Computed values

Task: estimate the hybrid DFT (HSE06) result for the (1 0 0) surface of tetragonal GdCuGa3 intermetallic (space group I4mm, #107) (6.1 Å film).
Answer: N(E) within ~0.2 eV of EF 0.397 states/eV per atom, electron spin polarization in an energy window around EF 17.30 % and maximum atom-resolved spin moment 7.184 μB

Q: What does hybrid DFT (HSE06) give for the (010) surface of CaSn4Se6 (space group Cmm2) (8.8 Å film)?
A: The vacuum work function is 5.20 eV.

Q: What does HLE17 give for the trigonal Al4N2PAs(11-20) surface (space group P3m1, #156) (3.5 Å film)?
A: The computed min. direct gap is 3.206 eV.

Q: What does DFT (PBEsol) give for the (10-10) surface of hexagonal La3Pd2CuAl3 intermetallic (space group P-62m, #189) (6.3 Å film)?
A: The N(E) within ~0.2 eV of EF is 0.607 states/eV per atom.

Q: What does HSE12+SOC give for a (010) film of La3Au2As4 (about 8 Å thick (on the ordered crystal's own axes)) (remark: doubtful: this k-mesh is coarse for a metal)?
A: The vacuum work function is 4.03 eV.

Q: What does SG4 give for monoclinic Mg5Ag6Cd intermetallic (space group C2/m, #12) (remark: doubtful)?
A: The N(E) within ~0.4 eV of EF is 0.267 states/eV per atom.

Task: estimate the DFT (PBEsol) result for the (10-10) surface of hexagonal TaMnGe (tantalum manganese germanide) (space group P-62m, #189) (22.2 Å film).
Answer: computed band-gap energy 0.00 eV

Q: What does TASK give for an atomically thin sheet of monoclinic CdSn2I6 (cadmium tin iodide) (space group C2/m, #12) (1 layer)?
A: The valence band maximum below the vacuum level is 6.00 eV.

Q: What does HISS give for tetragonal Ca2Pt3InGa4 intermetallic (space group P-4m2, #115)?
A: The N(E) within ~0.4 eV of EF is 0.360 states/eV per atom.

Q: What does r2SCAN+rVV10 give for GeSi2 (space group P21/m)?
A: The volume is 20.8 A^3/atom.

Q: What does DFT (r2SCAN) give for the (1 0 0) surface of tetragonal SrTe2 (strontium telluride) (space group I4/mcm, #140) (3.5 Å film)?
A: The valence band maximum below the vacuum level is 4.74 eV.

Q: What does DFT (r2SCAN) give for the (0 0 1) surface of tetragonal OsAl2 intermetallic (space group I4/mmm, #139) (8.3 Å film)?
A: The vacuum work function is 3.02 eV.

Task: estimate the DFT (r2SCAN) result for MgIrPtZn (space group F-43m).
Answer: lattice constant a 6.111 Å

Q: What does r2SCAN+D3(BJ) give for the (1 1 0) surface of tetragonal Ca4YSe5 (calcium yttrium selenide) (space group I4/mmm, #139) (11.6 Å film) (remark: doubtful: it includes the strain energy of another functional's geometry)?
A: The E_surf is 0.63 J/m2.

Q: What does GAM give for monoclinic Pt5B2 (platinum boride) (space group C2/c, #15)?
A: The N(E) within ~0.4 eV of EF is 0.366 states/eV per atom.

Q: What does hybrid DFT (HSE06) give for the (1 1 0) surface of tetragonal Ni3B (nickel boride) (space group I-4, #82) (11.8 Å film)?
A: The computed band-gap energy is 0.00 eV.
As measured, bulk Ni3B (Pnma) has a band gap of 0 eV (a metal, no gap).